asymmetric Σ51 (1 -4 0)/(-10 -2 7) grain boundary (48.9°) in bcc Mo with an interstitial O atom, site no. 10 of 121 in order of increasing energy from a machine-learning potential, 0.81 solutes per nm² by RPBE (remark: not checked against measurements; the solute changed the boundary's structure) -> segregation energy E_seg, referenced to the lowest-energy site in bulk Mo (negative means segregation is favorable) -2.25 eV